crystal; method; remark; bond dissociation enthalpy at 298 K [kJ/mol]
the gas-phase reaction CuCp → Cu + Cp; CCSD(T)//PBE0-D3(BJ); "not checked against measurements; the program warned about an electronic state"; 259.6